{"formula": "β-Si3N4(0001) (6.0 NH2/nm², 6.0 NH/nm²)", "case": "Si atom (in C4H11NSi; bonded to 2 H and N, and to N of the surface) of the adsorbed product of the step N-SiH2(NEt2)* + H → N-SiH2(NEtCHMe)* + H2 (earlier: SiH2(NEt2)2 binds at N-H and loses NEt2 as HNEt2), adsorbed at an areal density of 0.67/nm²", "xc": "r2SCAN ΔSCF on r2SCAN+rVV10 geometries", "remark": "not checked against measurements; the product may have lower forms", "core-level Si 2p3/2 binding-energy shift (relative to Si bonded to 2 H and 2 N in gaseous SiH2(NEt2)2) [eV]": -0.98, "initial-state part of the Si 2p3/2 shift (relative to Si bonded to 2 H and 2 N in gaseous SiH2(NEt2)2) [eV]": -0.05, "final-state (screening) part of the Si 2p3/2 shift (relative to Si bonded to 2 H and 2 N in gaseous SiH2(NEt2)2) [eV]": -0.93}
{"formula": "clean (111) surface of rhodium", "case": "Si atom (in H3NSi3; bonded to H and N, and to 3 Rh of the surface; one of 3 alike) of reacted trisilylamine (split into H3NSi3 (on Rh) and 6 × H (on Rh)), adsorbed at an areal density of 1.01/nm²", "xc": "r2SCAN ΔSCF on r2SCAN+rVV10 geometries", "remark": "not checked against measurements; other products may be lower", "core-level Si 2p3/2 binding-energy shift (relative to Si bonded to 3 H and N in gaseous SiH3(NSi2H6), after adding the adsorbate-free surface's work function) [eV]": -2.39, "initial-state part of the Si 2p3/2 shift (relative to Si bonded to 3 H and N in gaseous SiH3(NSi2H6), after adding the adsorbate-free surface's work function) [eV]": 1.03, "final-state (screening) part of the Si 2p3/2 shift (relative to Si bonded to 3 H and N in gaseous SiH3(NSi2H6), after adding the adsorbate-free surface's work function) [eV]": -3.42}
{"formula": "bare Ru(0001)", "case": "Si atom (in ClSi; bonded to Cl, and to 3 Ru of the surface) of reacted SiH3Cl (split into ClSi (on Ru) and 3 × H (on Ru)), coverage 0.99 per nm²", "xc": "RPBE ΔSCF on r2SCAN+rVV10 geometries", "remark": "not checked against measurements; other products may be lower", "core-level Si 2p3/2 binding-energy shift (relative to Si bonded to 3 H and Cl in gaseous SiH3Cl, after adding the adsorbate-free surface's work function) [eV]": -3.32}
{"formula": "bare (101) surface of anatase TiO2", "case": "Si atom (in C3H9Si; bonded to 3 C, and to O of the surface) of the adsorbed product of the step SiMe3(NMe2) → SiMe3* + NMe2*, adsorbed at an areal density of 0.86/nm²", "xc": "PBEsol ΔSCF on r2SCAN+rVV10 geometries", "remark": "not checked against measurements; the product may have lower forms", "core-level Si 2p3/2 binding-energy shift (relative to Si bonded to N and 3 C in gaseous SiMe3(NMe2)) [eV]": 0.37}
{"formula": "bare TiN(100)", "case": "Si atom (bonded to 2 H and 2 Cl, and to N of the surface) of intact adsorbed SiH2Cl2, coverage 0.86 per nm²", "xc": "PBEsol ΔSCF on r2SCAN+rVV10 geometries", "remark": "not checked against measurements; at best metastable, as a reacted form is lower", "core-level Si 2p3/2 binding-energy shift (relative to Si bonded to 2 H and 2 Cl in gaseous SiH2Cl2, after adding the adsorbate-free surface's work function) [eV]": -4.09}
{"formula": "amorphous Al2O3 with a surface OH density of 7.2 nm⁻²", "case": "Si atom (in Br3Si; bonded to 3 Br, and to O of the surface) of reacted SiBr4 (split into Br3HOSi (with OH from the slab, with no bond to the surface) and Br (on Al)), adsorbed at an areal density of 0.90/nm²", "xc": "PBEsol ΔSCF on r2SCAN+rVV10 geometries", "remark": "not checked against measurements; one small patch, and a learned potential made the glass; the surface is metastable, as it has a lower form; other products may be lower", "core-level Si 2p3/2 binding-energy shift (relative to Si bonded to 4 Br in gaseous SiBr4) [eV]": -1.56}
{"formula": "non-crystalline SiO2 carrying 4.1 Si-CH3 terminations per nm² of surface", "case": "Si atom (in a molecule with no bond to the surface; bonded to 3 O and C) of intact adsorbed SiPh(OMe)3, adsorbed at an areal density of 0.69/nm²", "xc": "PBEsol ΔSCF on r2SCAN+rVV10 geometries", "remark": "not checked against measurements; one small patch, and a learned potential made the glass", "core-level Si 2p3/2 binding-energy shift (relative to Si bonded to 3 O and C in gaseous SiPh(OMe)3) [eV]": -0.73}
{"formula": "hydroxylated monoclinic HfO2(-111), with 2.3 terminal OH and 2.3 bridging OH per nm²", "case": "Si atom (bonded to 3 H and N, and to 2 O of the surface) of intact adsorbed trisilylamine, coverage 0.76 per nm²", "xc": "HSE06 ΔSCF on r2SCAN+rVV10 geometries", "remark": "not checked against measurements", "core-level Si 2p3/2 binding-energy shift (relative to Si bonded to 3 H and N in gaseous SiH3(NSi2H6)) [eV]": -1.17}